According to optB88-vdW, trigonal W3NbS7Se (space group P3m1) (-0.75% biaxial strain in the (0001) plane) has an electronic DOS in a window of about ±0.4 eV centered on the Fermi energy of 0.212 states/eV per atom.